First-principles data

isolated Cs atom on a suspended pristine InSe monolayer (where it lands) was studied in r2SCAN+rVV10 (remark: the spin state depends on the k-mesh), where its Hirshfeld magnetic moment of Cs equals 0.01 μB and its total magnetization equals 1 μB.